{"formula": "LiTaIrGa", "sg": "F-43m", "xc": "RPA@r2SCAN", "ΔHf [eV atom⁻¹]": -0.6}
{"formula": "stannite Ag2CdSnSe4", "xc": "GAM", "volume [A^3/atom]": 31}
{"formula": "PbZn3Se2Te2", "sg": "Cm", "xc": "MS0", "effective mass of electrons [mₑ]": 0.17}
{"formula": "Cu2AuIn2", "sg": "No. 156", "xc": "PBEsol", "electrical resistivity at 300 K [micro-ohm cm]": 8}
{"formula": "ordered Y2In1.5Ga0.5Se", "sg": "No. 6", "xc": "PET-OMat-S (machine-learned potential)", "remark": "without LO-TO splitting", "highest optical phonon frequency at Γ [cm⁻¹]": 221}
{"formula": "YSc3In2N6", "sg": "No. 156", "xc": "PBEsol", "volume [A^3/atom]": 12}
{"formula": "ScSbO4", "sg": "No. 65", "xc": "LAK", "effective mass of electrons [mₑ]": 0.37}
{"formula": "AgZn2AlSe4", "sg": "No. 121", "xc": "optB86b-vdW", "volume [A^3/atom]": 24}